{"formula": "MoPt2-type Pt₂W", "case": "(101) surface", "xc": "learned potential, on a structure that it relaxed and DFT didn't", "N adsorption energy from a machine-learned potential (structure relaxed with the same potential) [eV]": -0.08, "O adsorption energy from a machine-learned potential (structure relaxed with the same potential) [eV]": -0.52, "E_ads(N) − E_ads(O) (MLIP relaxation and energies) [eV]": 0.44}
{"formula": "InRh₂Th₂", "sg": "P4/mbm", "case": "(201) surface", "xc": "PET-MAD, on a structure that it relaxed and DFT didn't", "N adsorption energy from a machine-learned potential (structure relaxed with the same potential) [eV]": -1.46}
{"formula": "NiZrP", "sg": "P6̄m2", "case": "(101̄1) surface", "xc": "PET-MAD, on a structure that it relaxed and DFT didn't", "N adsorption energy from a machine-learned potential (structure relaxed with the same potential) [eV]": -1.86}
{"formula": "Ir₃Os₂Ru₂", "sg": "P3̄m1", "case": "(0001) surface", "xc": "learned potential, on a structure that it relaxed and DFT didn't", "N adsorption energy from a machine-learned potential (structure relaxed with the same potential) [eV]": 0.17, "O adsorption energy from a machine-learned potential (structure relaxed with the same potential) [eV]": 0.90, "E_ads(N) − E_ads(O) (MLIP relaxation and energies) [eV]": -0.73}